| crystal | space group | theory | result |
|---|---|---|---|
| Ba4In6O13 | Iba2 | AMSET without the carriers' screening of phonons (r2SCAN's bands fitted to HSE06's, with spin-orbit coupling) | electron mobility at 600 K (AMSET) 19 cm2/V·s; maximum n-type power factor at 600 K (AMSET) 1.6 μW/(cm K²); S (AMSET, ne = 10¹⁹ cm⁻³, T = 600 K) -217 uV/K; peak dimensionless figure of merit for electron carriers at 600 K with an assumed phonon thermal conductivity κph 0.08; second-best-axis μn at 600 K computed with AMSET 19 cm2/V·s; polar optical phonon scattering rate of electrons in the pure crystal at 600 K 287.6 per ps |
| GaOF | Pmn2_1 | TASK | calculated TASK lowest direct band gap minus fundamental band gap 0.00 eV |